H-passivated Si(001)-(2×1) with rebonded SB step edges, reaction AsH3(g) + H* → AsH2* + H2(g) (exchange with a surface group; the two bonds swap partners) at a surface Si atom that is rebonded to a step, slab model with a 4.73 nm² lateral cell
functional: ωB97M-V//r2SCAN+rVV10 with a CCSD(T) cluster correction
remark: not checked against measurements; a lower path may exist
activation barrier (from the adsorbed state): 2.50 eV
transition-state energy (relative to the separated reactants): 2.19 eV
reverse barrier (from the adsorbed products): 2.63 eV
overall barrier (largest rise from any state to a later one, desorption included): 2.50 eV

α-cristobalite SiO2(101) with 4.9 single silanols per nm², reaction O-SiHCl2* + H2O → O-SiHCl(OH)* + HCl (co-reactant's ligand exchange; following O-H* + SiHCl3 → O-SiHCl2* + HCl; the grafted Si is bonded to one O of the surface), 1.63 nm² cell
functional: RPBE//r2SCAN+rVV10
remark: r2SCAN+rVV10 missed its lab check on barriers; the saddle covers only part of the step
activation barrier (from the adsorbed state): 0.56 eV
transition-state energy (relative to the separated reactants): 0.20 eV
reverse barrier (from the adsorbed products): 0.44 eV